Computed values

## (101)-oriented α-cristobalite SiO<sub>2</sub> with 4.9 single surface silanol groups per square nanometer, etch step (*CH2)(*O)2SiF + HF(g) + NH3(g) → (*CH2)(*O)SiF2 + *OH + NH3(g) (HF breaking the Si-O back bond, with NH3 as the proton's relay; CH2 in place of one of the site's O neighbours), simulation cell of 1.63 nm²
HSE06-D3(BJ)//r²SCAN+rVV10 with a ωB97M-V cluster correction results
remark: r2SCAN+rVV10 missed its lab check on barriers; a better way to the gas may need less; a higher saddle may lie on the way; a proton is already shared or passed in the adsorbed state
overall energy barrier (largest increase from any state to a subsequent one, including desorption): 1.97 eV

## fluorinated (0001)-oriented alpha-phase Al<sub>2</sub>O<sub>3</sub>, fluorine areal density 10.2×10¹⁴ cm⁻², ligand transfer F* + SiCl2(CH3)2 → Cl* + SiFCl(CH3)2, which hands Cl to a top Al atom (originally bonded to 2 O and 2 F), surface area of 1.37 nm² per cell
ωB97M-V//r²SCAN+rVV10 results
remark: r2SCAN+rVV10 missed its lab check on barriers; a more strongly bound state lies off this path; the starting site has a lower form
overall barrier including desorption (largest rise from any state to a later one): 0.53 eV